First-principles data

PdIn(211) [Pm-3m] was studied in r2SCAN meta-GGA, where its surface energy γ equals 1.0 J/m². Within r²SCAN+rVV10, MgNiIr(101) [Imma] is found to have a surface energy γ of 2.0 J/m². Within r2SCAN meta-GGA, Ca3MoO6(011) [P2_1/c] is found to have a surface energy γ of 1.1 J/m². The (111) surface of CaTm2Se4 [P2/m] was studied in r2SCAN meta-GGA, where its surface energy γ equals 0.5 J/m². Within r2SCAN meta-GGA, PrAsO(110) [Imm2] is found to have a surface energy γ of 0.8 J/m². Within r²SCAN+D4, Ge2Te3(001) [C2/m] is found to have a surface energy γ of 0.1 J/m². TbCu3Te3(103) [Pnnm] was studied in r2SCAN meta-GGA, where its surface energy γ equals 0.4 J/m². Within r2SCAN meta-GGA, a (010) slab of K2MnO4 (potassium manganate) [Pnma] is found to have a surface energy γ of 0.3 J/m².